pristine p(2×2)-reconstructed Si(100) with buckled dimers, surface Si atom (bonded to 3 Si, and to I of the adsorbate; 0.5 Å below the adsorbate-free surface's top heavy atom) beside intact adsorbed SiH2I2, surface concentration Γ = 0.85 nm⁻²; r²SCAN+rVV10 (remark: at best metastable, as a reacted form is lower); min. Si-Si bond distance: 2.35 angstrom; upper end of the Si–Si bond-length range: 2.41 angstrom; interatomic distance of the Si-I bond (substrate to adsorbate): 2.82 angstrom